Calculated properties

We ran scalar-relativistic Hartree-Fock on a neutral He atom interacting with a neutral Mo atom in vacuum (lowest-energy electronic solution found, classical scattering integral over the repulsive part of the pair potential, energy as E_CM) (remark: not checked against measurements) and found that its transport cross section at 100 eV is 1.65 Å², its transport cross section at 300 eV is 0.820 Å², its transport cross section at 1000 eV is 0.326 Å² and its transport cross section at 3000 eV is 0.113 Å².

When the tungsten (110) surface with adsorbed AlCl (A = 1.14 nm²) is calculated with optB88-vdW//rev-vdW-DF2 (remark: not checked against measurements; a forced packing, past saturation), the ΔE_ads per adsorbate (mean, 13.2 nm^-2, negative = exothermic) is -2.16 eV.

We ran ωB97M-V//ωB97X-D3(BJ) on the gas-phase dissociative electron attachment e⁻ + SiMe(NH2) → SiMe⁻ + NH2 (remark: not checked against measurements) and found that its 0 K thermochemical threshold energy is 3.88 eV.

When a Ga atom (neighbours O at 1.86, 1.87 and 1.88 Å; H at 1.57 Å; nearest metal Zn at 3.14 Å; 1.57 Å from the defect) at interstitial H (charge -1; as H on metal; nearest metals Ga at 1.6 Å, Ga at 2.4 Å, Zn at 2.5 Å, Zn at 3.0 Å and In at 3.5 Å) in a-In–Ga–Zn–O with cation ratio In:Ga:Zn = 2:2:1 is calculated with r²SCAN ΔSCF (remark: not checked against measurements; a learned potential made the glass; usually not the lowest form at this charge; includes a lasting rearrangement of the glass; without the cell's charged background, about 0.2 eV higher per unit of positive charge), the Ga 2p BE shift vs. mean Ga BE of the defect-free film is 0.32 eV.